At the HSE06 hybrid DFT level, NbZn2 (P6/mmm, No. 191) shows a θ_D^el of 471.0 K.